{"formula": "Mg3RhAl3Si2", "sg": "P-62m", "case": "(10-10) surface, 17.4 Å film", "xc": "optB88-vdW", "DOS within ~0.2 eV of EF [states/eV per atom]": 0.329}
{"formula": "La3GeS2", "sg": "P-3m1", "case": "(11-20) surface, 10.6 Å film", "xc": "GGA-PBEsol", "DOS within ~0.2 eV of EF [states/eV per atom]": 0.567}